We ran r2SCAN on HSE06 geometries on a pair made of S at the N position and Ga at the Al position in 2H-aluminum nitride (charge 0, spin 1/2, about Cs symmetry, nucleus: Al with 4 N at 1.87 to 1.90 Å, 4.93 Å from the atom with the most spin, mean of 2 alike) and found that its ²⁷Al quadrupolar coupling constant is 2.21 MHz and its Voronoi spin population of the atom is 0.009 electrons.